First-principles data

compound  system  theory  remark  ¹⁷O a_iso [MHz]  smallest-magnitude principal value of the ¹⁷O hyperfine tensor [MHz]  ¹⁷O hyperfine principal value (intermediate in magnitude) [MHz]  principal value of A(¹⁷O) with the largest magnitude [MHz]
amorphous-phase InGaZnO₄  O atom (neighbours Ga at 1.81 Å (which has 3 O), Zn at 1.99 Å (4 O), In at 2.16 Å (6 O); 1.86 Å from the defect) at an O vacancy (charge +1; the missing O was bonded to 2 Ga and 1 Zn; nearest metals Ga at 1.7 Å, Ga at 1.8 Å, Zn at 2.0 Å, In at 3.7 Å and Zn at 3.8 Å)  HSE06 on r²SCAN geometries  not checked against measurements; a learned potential made the glass; this form is never the stable one in HSE06  -109  -92.0  -92.0  -142